Q: What does HSE06+D3 give for MoSeS (molybdenum sulfide selenide) in P6₃mc?
A: The net moment is 0.00 μB/atom.

Task: estimate the DFT-HSE06 result for Er₂Ge₂O₇ (erbium pyrogermanate) in Fd3̄m (remark: 4f moments left out).
Answer: net moment 0.00 μB/atom

Q: What does DFT-r2SCAN give for intermetallic Sr₂ZnAl in Amm2?
A: The net moment is 0.00 μB/atom.

Task: estimate the DFT-r2SCAN result for TmCo₂Si₂ (thulium cobalt silicide) in I4/mmm (remark: 4f moments left out).
Answer: net moment 0.00 μB/atom